formula & space group & case & theory & remark & result \\
\hline
D019 Mg3Y & - & substitutional Mn on the Mg site (Mn_Mg), 1 in 18 & HISS & - & mean density of states in a window of roughly ±0.4 eV centred on EF 0.583 states/eV per atom; spin polarisation near the Fermi level -0.20 %; total spin moment ms of the cell 3.798 μB; largest local spin magnetic moment μ_spin 4.816 μB \\
Ti3CrN4 & R-3m, no. 166 & neutral Cr-site vacancy (V_Cr), 32-atom cell & PBEsol & - & mean outward NN displacement Δr around the defect 0.070 Å; displacement d_max of the most displaced host atom 0.080 Å \\
MgVO3 & Cmcm, no. 63 & substitutional As on the O site (As_O) (4-fold site), 1 in 18 & r2SCAN+D3(BJ)-ATM & - & total spin moment ms of the cell 5 μB; largest local spin magnetic moment μ_spin 0.789 μB \\
Fe3GaAl & R-3m, no. 166 & (10-11) facet, 12.5 Å film & r2SCAN & - & magnetic moment per atom 1.38 Bohr magnetons per atom \\
Mg2Au2Ag3 & C2/m, no. 12 & (100) facet, 4.4 Å film & LDA & - & theoretical band-gap energy 0.00 eV \\
WMoSeTe3 & P3m1, no. 156 & substitutional Fe on the Mo site (Fe_Mo) (site 1 of 2), 1 in 6 & r2SCAN+rVV10 & - & substitutional energy 2.02 eV \\
LaYPdCu & F-43m, no. 216 & (110) facet, 10.0 Å film & r2SCAN & - & theoretical band-gap energy 0.00 eV \\
In2Al5GaTe3SeS4 & Cm, no. 8 & - & LDA & doubtful: it includes the strain energy of another functional's geometry & ΔEf -0.57 eV per atom \\